DFT results

Formula & Space group & Theory & Remark & Enthalpy of formation [eV/atom] \\
\hline
AgIn3P2Se2 & P-4m2 & r2SCAN+D3(BJ) & doubtful: it includes the strain energy of another functional's geometry & -0.4 \\
In2AlP2As & Cm & DFT (r2SCAN) & - & -0.5 \\